First-principles data

crystal  theory  clearing threshold in Δμ [eV]  average of the surface stress [N/m]  distance to the nearest phase boundary [eV]  segregation energy E_seg [eV]
P impurity in strained Si(001) under As (ε = +3%, Δμ_As = −0.08 eV)  Ours   (r²SCAN)  -0.908  2.01  0.77  -0.356